DFT results

the gas-phase reaction BiH2(SH) → BiH + H2S was studied in PBE0-D3(BJ), where its size of the imaginary frequency along the reaction coordinate at the transition state equals 769 cm⁻¹, its transition-state Bi-H bond length (bond being broken) equals 1.990 Å, its transition-state Bi-S bond length (bond being broken) equals 2.724 Å and its interatomic distance between sulfur and hydrogen in the transition state, for the bond that forms equals 1.609 Å.
the gas-phase reaction Rh(acac)3 + NH3 → Rh(NH2)(acac)2 + Hacac (acac: acetylacetonato) was studied in PBE0-D3(BJ), where its size of the imaginary frequency along the reaction coordinate at the transition state equals 314 cm⁻¹, its transition-state N-H bond length (bond being broken) equals 1.662 Å, its transition-state Rh-O bond length (bond being broken) equals 2.106 Å, its interatomic distance between oxygen and hydrogen in the transition state, for the bond that forms equals 1.050 Å and its interatomic distance between rhodium and nitrogen in the transition state, for the bond that forms equals 1.985 Å.
the gas-phase reaction As(OEt)3 → AsH(OEt)2 + MeCHO was studied in PBE0-D3(BJ), where its size of the imaginary frequency along the reaction coordinate at the transition state equals 332 cm⁻¹, its transition-state C-H bond length (bond being broken) equals 1.295 Å, its transition-state As-O bond length (bond being broken) equals 2.197 Å and its interatomic distance between arsenic and hydrogen in the transition state, for the bond that forms equals 1.804 Å.
the gas-phase reaction Cu(hfac)2 + H2 → CuH(hfac) + Hhfac (hfac: hexafluoroacetylacetonato) was studied in PBE0-D3(BJ), where its size of the imaginary frequency along the reaction coordinate at the transition state equals 761 cm⁻¹, its interatomic distance of the breaking hydrogen-hydrogen bond in the transition structure equals 0.961 Å, its transition-state Cu-O bond length (bond being broken) equals 2.960 Å, its interatomic distance between oxygen and hydrogen in the transition state, for the bond that forms equals 1.285 Å and its interatomic distance between copper and hydrogen in the transition state, for the bond that forms equals 1.617 Å.